DFT results

Calculations on trigonal YAlIrO₆ (space group P3̄1c) with r2SCAN shifted to the HSE06 gap yield a long-wavelength limit of the optical refractive index n_∞ of 2.48, a high-frequency dielectric constant of 6.14, a refractive index at a wavelength of 589 nm of 3.26, a Δn(λ → ∞) of 0.220, an optical anisotropy Δn (589 nm) of 0.686 and a threshold energy for direct absorption of 1 per micrometer of 2.05 eV.

Calculations on orthorhombic Sm₂Rh₃Ge₅ (space group Ibam) with r²SCAN yield an elastic constant C11 of 213 GPa, an elastic constant C12 of 109 GPa, an elastic constant C13 of 103 GPa, an elastic constant C22 of 217 GPa, an elastic constant C23 of 105 GPa and an elastic constant C33 of 159 GPa.

Calculations on tetragonal Rb₂NpO₄ (space group I4/mmm) with r2SCAN+U yield a heat of formation of -2.65 eV atom⁻¹.

With r²SCAN, we obtain for CeNiSb2 (space group P21/m) a normalized volume derivative of the magnetic moment, (V/M)(dM/dV) of 1.15 and a hydrostatic bulk modulus of 65.5 GPa.

Calculations on Ti2Fe2RhPtAl2 (space group P-4m2) with r²SCAN yield a Fermi-level density of states g(E_F) in the presence of SOC of 0.35 per eV per atom and a cohesive energy per atom with spin-orbit coupling (SOC) of 5.24 eV atom⁻¹.

With r²SCAN, we obtain for monoclinic Sc₈MgC₅ (space group C2/m) an elastic constant C46 of 8.1 GPa.

Calculations on monoclinic UOIBr₂ (space group C2/m) with r2SCAN+rVV10 yield a number of electrons in occupied 5p states per I atom of 5.0, an occupied I 5p band center relative to the valence band maximum of -1.26 eV, a number of electrons in occupied 4p states per Br atom of 5.1 and an occupied Br 4p band center relative to the valence band maximum of -2.30 eV.

Calculations on orthorhombic Co₂Se₂ICl (space group Pmm2) with HSE yield a computed smallest direct gap of 0.49 eV.

With r²SCAN, we obtain for orthorhombic NbCuP₂ (space group Pnma) an average interband contribution to Im(ε) in the 800–2500 nm range of 34.

Calculations on Cs2NiP2S6 (space group P21/c) with r2SCAN+rVV10 yield a critical temperature for antiferromagnetic order of 4.7 K, a T_ord (mean field) of 7.0 K, a Curie–Weiss temperature of -9.2 K, a magnon energy bandwidth of 2.1 meV, a speed of the fastest magnons of 1.9 km s⁻¹ and a minimum spin-wave velocity of 0.82 km s⁻¹.

With r²SCAN, we obtain for CaNiGe2 (space group Immm) an atomic volume of 17.9 A^3/atom.

Calculations on rhombohedral SrMgPH (space group R3̄m) with r²SCAN yield a conduction-band effective mass of 1.20 m0.

Calculations on trigonal Rb₃LuSb₂O₆ (space group P3̄m1) with r²SCAN yield a shortest Sb–O bond length of 1.94 Å, a shortest Lu–O bond length of 2.23 Å and a shortest Rb–O bond length of 3.00 Å.

With r2SCAN shifted to the HSE06 gap, we obtain for CsCl-type CsAu (space group Pm-3m) a coefficient of direct absorption for 589 nm light of 4.1 per μm and a theoretical maximum power conversion efficiency of a 0.5 μm thick solar cell from direct absorption of 14.3 %.

Calculations on hexagonal LaCo (space group P6₃/mmc) with r²SCAN (remark: metallic, and in good metals electrons carry most of the heat) yield a bulk/shear modulus ratio of 2.51, a longitudinal sound velocity of 3.56 km s⁻¹, a v_t of 1.82 km s⁻¹, an average elastic wave velocity v_m of 2.03 km s⁻¹, a Debye characteristic temperature of 212 K and a minimum lattice thermal conductivity κ_min of 0.49 W/(m K).

With r²SCAN, we obtain for cubic YCoZn₄ (space group F4̄3m) a d_NN(Zn–Zn) of 2.52 Å, a shortest Co–Zn bond length of 2.98 Å and a shortest Y–Zn bond length of 2.98 Å.

With r2SCAN+rVV10, we obtain for monoclinic KLiPbSe₂ (space group C2/m) an E above hull of 55 meV per atom, a crystal binding energy relative to isolated atoms of 3.27 eV atom⁻¹, a crystal density of 4.74 g/cm³ and a formation energy with SOC of -1.030 eV atom⁻¹.

Calculations on monoclinic Sr₂N₂F (space group C2/c) with r²SCAN yield a modulus of rigidity of 28.4 GPa, an elastic modulus (E) of 72.8 GPa, a negative ratio of transverse to axial strain of 0.28, a crystal density of 4.11 g/cm³, a hydrostatic bulk modulus of 54.4 GPa and a universal anisotropy index A^U of 0.32.

With r2SCAN+U, we obtain for Tl2NpI2Br4 (space group C2/m) an abs(m_spin) on Np (SOC) of 2.87 μ_B and a net spin moment with SOC of 2.89 μB per formula unit.

With r²SCAN, we obtain for tetragonal LaRuIrP₂ (space group I4̄m2) a mean atoms-in-molecules (AIM) charge on La of 1.58 e, a mean atoms-in-molecules (AIM) charge on Ru of -0.09 e, a mean atoms-in-molecules (AIM) charge on Ir of -0.59 e and a mean atoms-in-molecules (AIM) charge on P of -0.45 e.

With r²SCAN, we obtain for tetragonal V₄Mn₅Si (space group P4/mmm) a resistivity–mean free path product along the worst axis of 36.3 ×10⁻¹⁶ Ω m² and a current spin polarisation P of 75 %.

With r2SCAN+U, we obtain for LiNbO3-type LiUO₃ a conduction-band effective mass of 3.50 m0.

With r²SCAN, we obtain for orthorhombic Fe₂Pt (space group Pnma) a bare plasma frequency ω_pl of 4.90 eV, a Fermi velocity v_F (rms) of 4.82 ×10⁵ m/s, a resistivity–mean free path product (ρλ) of 13.6 ×10⁻¹⁶ Ω m², a lowest free-carrier plasma energy of 4.47 eV, a maximum plasma frequency of 5.12 eV and a ρ × λ (best axis) of 13.0 ×10⁻¹⁶ Ω m².

Calculations on the 193Ir Mössbauer spectrum of IrSi64 (space group P-43m) with r²SCAN yield an iridium isomer shift referenced to metallic iridium of -1.73 mm/s and a Mössbauer quadrupole splitting of iridium of 0.00 mm/s.

With r2SCAN with spin–orbit coupling, we obtain for monoclinic AgSnAsSe₃ (space group P2₁/m) a hole-band spin splitting of 0.00 meV, a valence-band spin-splitting coefficient α of 0.00 eV Å, a spin-orbit-induced spin splitting in the conduction band of 0.00 meV and a conduction-band spin-splitting coefficient α of 0.00 eV Å.

Calculations on monoclinic Sn₂SiS₄ (space group P2₁/c) with r2SCAN+rVV10 yield a bulk modulus B of 22 GPa.

Calculations on Fe3Cr2V(PO4)6 (space group P1) with r2SCAN+U yield a heat of formation of -2.30 eV atom⁻¹.

Calculations on rhombohedral Ti₃Nb₃Si₂ (space group R32) with r²SCAN yield a 450 nm reflectance of 51 %, a 550 nm reflectance of 58 %, a 633 nm reflectance of 58 % and a 650 nm reflectance of 58 %.

Calculations on monoclinic K₂S₂O₅ (space group P2₁/m) with r²SCAN yield an elastic constant C44 of 7.8 GPa, an elastic constant C55 of 9.1 GPa, an elastic constant C66 of 24.5 GPa, an elastic constant C15 of -3.1 GPa, an elastic constant C25 of 0.2 GPa and an elastic constant C35 of -7.0 GPa.

Calculations on monoclinic Al₂Se₃ (space group Cc) with r2SCAN+rVV10 shifted to the HSE06 gap yield a threshold energy for direct absorption of 1 per micrometer of 3.36 eV, a computed absorption onset energy minus bandgap of 0.39 eV, a threshold energy for direct absorption of 10 per micrometer of 3.92 eV, a coefficient of direct absorption for 589 nm light of 0.00 per μm and a theoretical maximum power conversion efficiency of a 0.5 μm thick solar cell from direct absorption of 2.0 %.

Calculations on hexagonal Mg₃PdAl₃Si₂ (space group P6̄2m) with r²SCAN yield a mean Bader atomic volume of magnesium of 6.1 Å3, a mean Bader atomic volume of palladium of 35.1 Å3, a mean Bader atomic volume of aluminum of 10.0 Å3 and a mean Bader atomic volume of silicon of 35.3 Å3.

With r2SCAN+rVV10, we obtain for hexagonal SnTe₂ (space group P6₃mc) (remark: metallic, and in good metals electrons carry most of the heat) a bulk/shear modulus ratio of 2.67, a longitudinal sound velocity of 2.75 km s⁻¹, a v_t of 1.37 km s⁻¹, an average elastic wave velocity v_m of 1.54 km s⁻¹, a Debye characteristic temperature of 145 K and a minimum lattice thermal conductivity κ_min of 0.31 W/(m K).